Calculated properties

crystal  case  theory  remark  result
amorphous indium gallium zinc oxide with an atomic ratio of In:Ga:Zn = 1:1:2  O atom (bonded to 1 In, 1 Ga and 1 Zn; 3.02 Å from the defect) at interstitial H (charge -1; as H on metal; nearest metals Zn at 1.7 Å, In at 1.9 Å, Ga at 2.9 Å, Zn at 3.4 Å and Zn at 3.5 Å)  HSE06 on r²SCAN geometries  such values missed their lab check; a learned potential made the glass; usually not the lowest form at this charge; the sign means little, as η is near 1  quadrupole coupling C_Q of ¹⁷O 3.65 MHz
InGaZnO4 (amorphous, low density, 5.24 g/cm³)  O atom (bonded to 1 In and 2 Ga at 1.82 to 2.29 Å), quenched structure 3, no defects  r²SCAN with semicore states  such values missed their lab check; a learned potential made the glass  quadrupole coupling C_Q of ¹⁷O 4.72 MHz
non-crystalline Ga-Zn oxide of metal composition Ga:Zn = 2:1  O atom (neighbours Ga at 1.87 Å (which has 5 O), Ga at 1.92 Å (3 O), Zn at 1.93 Å (4 O); 3.07 Å from the defect) at an O vacancy (charge 0; the missing O was bonded to 3 Ga; nearest metals Ga at 1.6 Å, Ga at 1.7 Å, Ga at 2.4 Å, Ga at 2.8 Å and Zn at 3.1 Å)  HSE06 on r²SCAN geometries  such values missed their lab check; a learned potential made the glass; includes a lasting rearrangement of the glass  quadrupole coupling C_Q of ¹⁷O 5.09 MHz; field-gradient asymmetry η 0.58
amorphous indium gallium zinc oxide with an atomic ratio of In:Ga:Zn = 4:2:3  O atom (bonded to 1 In and 2 Ga; 3.79 Å from the defect) at an O vacancy holding one H (charge -1; as H on metal; the missing O was bonded to 2 In and 1 Zn; nearest metals In at 1.7 Å, In at 2.1 Å, Zn at 2.1 Å, In at 3.4 Å and In at 3.5 Å)  HSE06 on r²SCAN geometries  such values missed their lab check; a learned potential made the glass; metals trap two of the electrons, and in HSE06 such forms are almost never as stable as charge +1  quadrupole coupling C_Q of ¹⁷O 3.95 MHz
amorphous In-Ga-Zn oxide (In:Ga:Zn = 2:2:1)  O atom (bonded to 3 In at 2.04 to 2.11 Å), defect-free, quenched sample 4  LAK on r²SCAN geometries  such values missed their lab check; a learned potential made the glass  quadrupole coupling C_Q of ¹⁷O 2.84 MHz
amorphous Ga-Zn oxide (Ga:Zn = 1:5)  O atom (bonded to 3 Zn; 3.59 Å from the defect) at interstitial H (charge -1; as a hydroxyl; nearest metals Zn at 2.4 Å, Zn at 2.4 Å, Zn at 2.6 Å, Zn at 2.6 Å and Zn at 3.3 Å)  HSE06 on r²SCAN geometries  such values missed their lab check; a learned potential made the glass; it may ionize in a larger cell; metals trap two of the electrons, and in HSE06 such forms are almost never as stable as charge +1; includes a lasting rearrangement of the glass  quadrupole coupling C_Q of ¹⁷O 3.19 MHz
amorphous In-Ga-Zn oxide (In:Ga:Zn = 5:1:6)  O atom (bonded to 1 In, 1 Ga and 1 Zn; to 2 In, 1 Ga and 1 Zn without the defect; 2.62 Å from the defect) at an O vacancy holding two H (charge 0; as two H on metals; the missing O was bonded to 2 In and 1 Ga; nearest metals Ga at 1.8 Å, In at 2.1 Å, Zn at 3.0 Å, In at 3.2 Å and Zn at 3.4 Å)  HSE06 on r²SCAN geometries  such values missed their lab check; a learned potential made the glass; includes a lasting rearrangement of the glass  quadrupole coupling C_Q of ¹⁷O 6.30 MHz
non-crystalline In-Ga oxide of metal composition In:Ga = 3:1  O atom (bonded to 2 In and 1 Ga; to 3 In and 1 Ga without the defect; 2.48 Å from the defect) at an O vacancy (charge +2; the missing O was bonded to 4 In; nearest metals In at 2.0 Å, In at 2.2 Å, In at 2.3 Å, In at 3.0 Å and Ga at 3.2 Å)  DFT-r2SCAN  such values missed their lab check; a learned potential made the glass  quadrupole coupling C_Q of ¹⁷O 3.92 MHz; field-gradient asymmetry η 0.33
non-crystalline In-Zn oxide of metal composition In:Zn = 1:2  O atom (of a hydroxyl; neighbours Zn at 1.98 Å (which has 4 O), Zn at 2.10 Å (5 O), Zn at 2.14 Å (5 O); H at 0.986 Å; 0.99 Å from the defect) at interstitial H (charge -1; as a hydroxyl; nearest metals Zn at 2.3 Å, Zn at 2.6 Å, Zn at 2.6 Å, Zn at 2.6 Å and Zn at 2.7 Å)  LAK on r²SCAN geometries  such values missed their lab check; a learned potential made the glass; it may ionize in a larger cell; metals trap two of the electrons, and in HSE06 such forms are almost never as stable as charge +1; the sign means little, as η is near 1  quadrupole coupling C_Q of ¹⁷O -5.30 MHz; field-gradient asymmetry η 0.83
amorphous indium gallium zinc oxide with an atomic ratio of In:Ga:Zn = 3:1:1  O atom (bonded to 3 In; 3.08 Å from the defect) at an O vacancy (charge +2; the missing O was bonded to 3 In; nearest metals In at 2.1 Å, In at 2.2 Å, In at 2.3 Å, In at 3.2 Å and In at 3.3 Å)  LAK on r²SCAN geometries  such values missed their lab check; a learned potential made the glass  quadrupole coupling C_Q of ¹⁷O 5.77 MHz
amorphous indium gallium zinc oxide with an atomic ratio of In:Ga:Zn = 4:1:1  O atom (bonded to 2 In and 1 Ga at 1.85 to 2.12 Å), quenched structure 3, no defects  r²SCAN with semicore states  such values missed their lab check; a learned potential made the glass  quadrupole coupling C_Q of ¹⁷O 5.27 MHz
non-crystalline In-Ga oxide of metal composition In:Ga = 1:5  O atom (bonded to 1 In and 3 Ga; 3.00 Å from the defect) at an O vacancy (charge 0; the missing O was bonded to 3 Ga; nearest metals Ga at 1.5 Å, Ga at 1.6 Å, Ga at 2.2 Å, Ga at 3.5 Å and Ga at 3.9 Å)  HSE06 on r²SCAN geometries  such values missed their lab check; a learned potential made the glass  quadrupole coupling C_Q of ¹⁷O -3.05 MHz